Computed values

Task: estimate the DFT-PBEsol result for substitutional P (P_Ta) in body-centered cubic Ta (remark: this method missed its lab check).
Answer: isotropic principal value of the elastic dipole (positive if it expands the crystal) -7.2 eV

Q: What does DFT-HSE06 give for Ir on the Ga site (Ir_Ga) in GaP (in its lowest form at each charge) (remark: the spin is unsure; not checked against measurements)?
A: The isotropic principal value of the elastic dipole (positive if it expands the crystal) (charge -1, Fermi level at the valence band top) is -1.8 eV.